Zr2SnS6 (P-3m1), -3.6% biaxial strain in the (0001) plane, other dimensions held / AK13 / directional harmonic mean hole mass ⟨1/mh*⟩⁻¹ 0.493 m_0
CAl4Cl6O (R3m), at 1 GPa / r2SCAN+D3(BJ)-ATM (remark: doubtful) / directional harmonic mean hole mass ⟨1/mh*⟩⁻¹ 1.540 m_0